First-principles data

Crystal; Case; Theory; Remark; Result
bare tetragonal SrTiO3(001), SrO-ended; ordered monolayer of the thiol C12H26S (R-SH → RS* + H*, R = dodecyl, H* on a surface anion); rev-vdW-DF2; "not checked against measurements; a small difference, which magnifies errors; at one density or more, protons moved, so the layer isn't quite the equation's product"; reaction energy per added molecule (on going from 3.30 to 4.95 per nm², negative if favourable) -1.8 eV
B out-diffusion at the Si/Ti-terminated (131) face of C54-type TiSi2; lattice labelled with a < b < c, θ = 1.4 B atoms nm⁻², segregation from the preferred site no more than 2.15 Å deep to the preferred surface site; RPBE + harmonic transition-state theory on rescaled rev-vdW-DF2 geometries and vibrations; "not checked against measurements; the saddle leads to a state with a displaced host atom"; "log10 of the rate constant in s⁻¹ (200 °C) 5.3; log10 of the rate constant in s⁻¹ (300 °C) 6.6; log10 of the rate constant in s⁻¹ (400 °C) 7.6"